First-principles data

the PtTe2(0001) surface in P-3m1, #164 (slab: large) was studied in DFT-r2SCAN, where its DFT-r2SCAN OH adsorption energy equals 1.06 eV, its DFT-r2SCAN OOH adsorption energy equals 4.45 eV and its adsorption energy of OH relative to that of OOH at the r²SCAN level equals -3.394 eV.